DFT results

HfS₂ (space group P2₁/m) / r2SCAN + spin-orbit coupling / hole-band spin splitting: 0.00 meV / valence-band spin-splitting constant: 0.00 eV Å / conduction band spin-splitting energy: 0.00 meV / spin-splitting strength α in the conduction band: 0.00 eV Å